First-principles data

Task: estimate the DFT (PBE) result for alpha-potassium hydrogen fluoride in I4/mcm (under uniaxial strain of -1.5% in the [100] direction).
Answer: lowest Γ-point phonon frequency excluding acoustic modes (imaginary reported as negative) 100.4 cm⁻¹, ⟨ε∞⟩ 1.878 and n∞ (orientational average) 1.370
In experiments on unstrained KHF2 (I4/mcm), the refractive index is 1.327 (at 589 nm, least principal value).